Computed values

| formula | case | theory | length of the Si–H bond formed in the reaction, in the product geometry [Å] |
|---|---|---|---|
| (2×1) Si(100) with H on every dimer atom, one each | etch step (*Ge)2(*SiH)SiH + H(g) → (*Ge)(*SiH)SiH2 + *Ge• (H• breaking the Si-Ge back bond, from the Si side; Ge in place of two of the site's Si neighbours), cell area 1.18 nm² | r2SCAN+rVV10 | 1.50 |